Calculated properties

r²SCAN+rVV10 shifted to the HSE06 gap run on NaHg2InS4 [I-42m] finished: calculated E_onset − Eg = 0.10 eV, absorption threshold for vertical transitions at α = 10 μm⁻¹ = 2.74 eV, direct-transition absorption coefficient α(589 nm) = 5.9 per μm, ideal solar conversion efficiency of a 0.5 micron thick PV cell without phonon-assisted absorption = 28.0 %
r²SCAN+U run on Rb4Np3PuO12 [C2/m] finished: energy above the hull (EAH) = 50 meV per atom, ρ_calc = 7.61 g/cm^3
r²SCAN + spin-orbit coupling run on KLu(C2O4)2·4H2O [I4_1/a] finished: valence-band spin splitting = 0.00 meV, coefficient α of the SOC-induced valence-band spin splitting = 0.00 eV Å, spin splitting of the conduction band = 0.00 meV, spin-splitting coefficient α for conduction electrons = 0.00 eV Å
r²SCAN run on Ca5Al5Bi [P-6m2] finished: bulk modulus B = 43 GPa
r²SCAN+rVV10 run on NaScSn2Cl8 [P2/m] finished: valence-band separation Ev1 − Ev2 = 0.20 eV
r²SCAN run on K2LaReO6 [Fm-3m] finished: V/N = 15.5 A^3/atom
r²SCAN+U run on Cr(BF4)2 [C2/c] finished: volume magnetization μ0M = 0.35 T
r²SCAN run on Sr2AgZn4In3 [P-4m2] finished: imaginary part of the dielectric constant due to interband transitions at 0.5 eV = 80, imaginary part of the dielectric constant due to interband transitions at 0.75 eV = 37, imaginary part of the dielectric constant due to interband transitions at 1 eV = 26, imaginary part of the dielectric constant due to interband transitions at 1.25 eV = 21, imaginary part of the dielectric constant due to interband transitions at 1.5 eV = 19, imaginary part of the dielectric constant due to interband transitions at 2 eV = 20
HSE06 run on LiEu2RuO6 [P2_1/c] finished: calculated direct band gap = 2.55 eV
r²SCAN run on RbLi3S2 [C2/m] finished: average Rb Bader charge = 0.81 e, average Li Bader charge = 0.87 e, average S Bader charge = -1.71 e
r²SCAN run on Ag5InGa2 [Immm] finished: worst-axis resistivity scaling figure of merit ρ0 × λ = 12.3 ×10⁻¹⁶ Ω m²
r²SCAN run on CaPtNpO6 [P-31c] finished: basal-plane hole effective mass = 2.6 m_0, hole effective mass along the c axis = 2.8 m_0